eulytite-type Bi4Ge3O12 by HSE06 => calculated minimum direct band gap 4.99 eV, bandgap calculated with spin–orbit coupling (SOC) 4.47 eV [observed: band gap 4.1 eV (eulytite, 298 K, approximate value)]